First-principles data

When an O atom (bonded to 1 In and 2 Ga; 3.62 Å from the defect) at an O vacancy holding one H (charge -1; as H on metal; the missing O was bonded to 2 In and 1 Zn; nearest metals In at 2.0 Å, In at 2.1 Å, Zn at 2.7 Å, Zn at 3.5 Å and In at 3.6 Å) in amorphous InGaZnO4 of low density (5.53 g/cm³) is calculated with HSE06 on r2SCAN geometries (remark: such values missed their lab check; a learned potential made the glass; it may ionize in a larger cell; metals trap two of the electrons, and in HSE06 such forms are almost never as stable as charge +1), the C_Q (e²qQ/h) of ¹⁷O is 5.83 MHz.